V3SSe5 (Cm) by r2SCAN+D3(BJ) -> volume per atom 19.9 A^3/atom
TaOF$_{2}$ (#123) by LDA -> volume per atom 15.4 A^3/atom
RhRu$_{6}$ (#166) by r2SCAN+rVV10 -> volume per atom 13.5 A^3/atom
HfTaMn$_{2}$ (#123) by PBEsol -> volume per atom 14.4 A^3/atom